Calculations on Li6MgTiN4 (P-43m) with r²SCAN yield a magnetization M of 0.00 μ_B/atom. Calculations on BaIn2Te4 (Cccm) with r2SCAN+rVV10 yield a crystallographic density Dx of 5.51 g/cm^3, an energy above the lowest-energy combination of other phases of -57 meV/atom and a cohesive energy of 3.46 eV/atom.